compound	space group	system	theory	remark	surface energy [J/m²]
Fe13Si2	No. 2	(012) face	r2SCAN meta-GGA	-	2.5
Al2Te3	No. 9	(11-2) face	r2SCAN+rVV10	-	0.5
BiSbSe3	No. 62	(201) face	r2SCAN+rVV10	-	0.3
CoSb3 skutterudite	-	(110) face, spin-paired calculation	r2SCAN+rVV10	may be polar	1.2
Tl2SiSe3	P-1	(010) surface	r2SCAN meta-GGA	-	0.1
PdOsSc2	No. 225	(311) face	r2SCAN+rVV10	-	2.4
InPt7Sb2	No. 139	(001) face	r2SCAN+rVV10	-	1.2
Zn6K2O7	No. 58	(110) face	r2SCAN meta-GGA	-	1.0
Li4Sn	R-3m	(01-12) surface	r2SCAN meta-GGA	-	0.5
Nb5Ge3C	No. 193	(11-21) face	r2SCAN meta-GGA	-	2.2
Pt4Si	No. 129	(111) face	r2SCAN+rVV10	-	2.1
ZnAg2GeTe4	No. 82	(101) face	r2SCAN meta-GGA	-	0.3